According to ωB97M-V//ωB97X-D3(BJ), the gas-phase oxidative addition WCp2 + PH3 → WH(PH2)Cp2 has a κ(Eckart, 100 °C) at the highest triplet-path TS of 1.5, a κ(Eckart, 200 °C) at the highest triplet-path TS of 1.3, a κ(Eckart, 300 °C) at the highest triplet-path TS of 1.2 and a κ(Eckart, 400 °C) at the highest triplet-path TS of 1.1.

According to ωB97M-V//ωB97X-D3(BJ), the gas-phase protolysis MoH2Cp2 + H2O2 → MoH(OOH)Cp2 + H2 has an Eckart tunnelling correction κ for the highest-energy TS at 100 °C of 1.8, an Eckart tunnelling correction κ for the highest-energy TS at 200 °C of 1.4, an Eckart tunnelling correction κ for the highest-energy TS at 300 °C of 1.3 and an Eckart tunnelling correction κ for the highest-energy TS at 400 °C of 1.2.